Calculated properties

* RbAlAsH in #156: r2SCAN computed band gap 2.58 eV
* CaPb2TeO6 in R-3: r2SCAN volume 14.4 Å³ per atom
* ikunolite (Bi₄S₃): r2SCAN+rVV10 density 7.76 g/cm³, energy above competing phases 42 meV/atom, cohesive energy 3.06 eV/atom, states at Fermi level 0.12 per eV per atom [expt.: density 7.97 g/cm³ (ikunolite, natural mineral, about 8% of S replaced by Se, X-ray cell)]
* MgNi₃O₆ in #146: r2SCAN largest atomic moment 1.45 μB, magnetisation 0.26 T, lead of parallel spins over the best other order 2.9 meV per magnetic atom